Simulation summary

We ran r2SCAN on BeCd3Te3S [Cm, no. 8] and found that its mean distance between the cadmium site and the 4 closest atoms is 2.767 Å. We ran r2SCAN on Cd2AgInS4 [Cm, no. 8] and found that its mean distance between the cadmium site and the 4 closest atoms is 2.548 Å.